Simulation summary

- HZO in Pmmn, (001)-plane biaxial strain: +1.6%: DFT-PBE first-shell O bond distance (max.) 2.092 Å, strain along the (001) plane normal -0.597 %